Simulation summary

non-crystalline Si0.6Ca0.4O1.6 / r²SCAN+rVV10 (remark: a learned potential made the glass) / electronic contribution to the dielectric constant 2.61 / total static dielectric constant 8.17
amorphous Bi68Ga22Pb10 oxide / r²SCAN+rVV10 (remark: a learned potential made the glass) / electronic contribution to the dielectric constant 4.81 / total static dielectric constant 23.7